## In2AlGa2P3S3 in Pmm2
HSE06 results
remark: doubtful: it includes the strain energy of another functional's geometry
mixing enthalpy with respect to Pmm2 In2Ga3P3S3 and Pmm2 In2Al3P3S3: 9.717 meV atom⁻¹